compound  symmetry  method  volume [Å³/atom]
InGaAl2N4  P-42m  GGA-PBEsol  11.8